DFT results

Within LDA, MgAl2Si2 (P-3m1) is found to have an energy of formation of -0.02 eV/atom.
trigonal Au₂AgSn₂ (P3̄m1) was studied in r²SCAN+D3(BJ), where its energy of formation equals -0.06 eV/atom.
Tl2SBr5Cl (I4mm) was studied in HSE06, where its energy of formation equals -0.43 eV/atom.
Within HSE06, tetragonal BaPb₂SrO₄ (P4/mmm) is found to have an energy of formation of -1.73 eV/atom.